First-principles data

PbSn2MgTe4 [Pmm2] / PET-OMAD-S (machine-learned potential) / V/N 30.5 Å³/atom
Mn2Cd5Ga [Pbam] / BLYP / near-Fermi-level density of states (DOS, window half-width ≈ 0.4 eV) 0.547 states/eV per atom / spin polarisation near the Fermi level -37.88 % / largest local spin magnetic moment μ_spin 3.662 μB
Hf2ScN [P6_3/mmc], -3% biaxial strain parallel to (10-10) / DFT-r2SCAN / V/N 16.8 Å³/atom
Ag2Te2Se [C2/m], -4.5% biaxial strain parallel to (001) / DFT-PBEsol (remark: doubtful) / strain energy 14.53 meV/atom
Sr2Pd4ZnPb3 [P-4m2] / OFR2 / V/N 23.3 Å³/atom
La5YSb6 [C2/m] / TM / near-Fermi-level density of states (DOS, window half-width ≈ 0.4 eV) 0.184 states/eV per atom
UV2O6 [C2/m] / PBEsol+SOC / net magnetic moment μ 0.41 Bohr magnetons per atom
RbLiSe [P4/nmm], under uniaxial strain of -1.2% in the [100] direction / PET-OMat-S+D3(BJ) (machine-learned potential) / V/N 25.3 Å³/atom
Na2Nb2Se3Te [P3m1] / mBEEF / hole eff. mass (directional harmonic avg.) 0.646 m_0
VNi [P4/mmm], under uniaxial strain of +1% in the [001] direction / TM / near-Fermi-level density of states (DOS, window half-width ≈ 0.2 eV) 0.895 states/eV per atom / Fermi velocity averaged over the Fermi surface 3.647 10⁵ m/s / strain energy 0.897 meV/atom / axial stress under uniaxial loading (tensile positive) 2.870 GPa
Ti2N2Se [P-3m1] / DFT-HSE06 / elastic stiffness c33 284.8 GPa / elastic stiffness c44 98.31 GPa / Voigt-Reuss-Hill Poisson ratio ν_VRH 0.288 / aggregate compressional wave velocity VP 7.330 km s⁻¹ / isotropic aggregate VS 3.998 km s⁻¹ / Debye temperature (elastic) 569.9 K
CsLiZnTe2 [I-4m2] / DFT-PBEsol / elastic stiffness c13 13.70 GPa / elastic stiffness c33 31.95 GPa / elastic stiffness c44 14.84 GPa / Voigt-Reuss-Hill Poisson ratio ν_VRH 0.233 / aggregate compressional wave velocity VP 2.882 km s⁻¹ / isotropic aggregate VS 1.701 km s⁻¹
Cu2Te (cuprous telluride) [Cmcm], ε_biax = +2% in the (010) plane, all other strains zero / HSE06+D3(BJ) / near-Fermi-level density of states (DOS, window half-width ≈ 0.2 eV) 0.299 states/eV per atom
Hf3Rh2CoAl3 [P-62m] / DFT-r2SCAN / near-Fermi-level density of states (DOS, window half-width ≈ 0.2 eV) 0.652 states/eV per atom
HgGaBr4 [P-1], +3% biaxial strain parallel to (001) / rev-vdW-DF2 / strain energy 2.871 meV/atom / mean biaxial stress (tension positive) 0.522 GPa
Pb4S2SeTe [R3m], R3m chemical order, 10% hetero-pairs / DFT-HSE06 (remark: doubtful: it includes the strain energy of another functional's geometry) / E_rel (reference: R-3m ordering, 40% unlike pairs) -0.840 meV/atom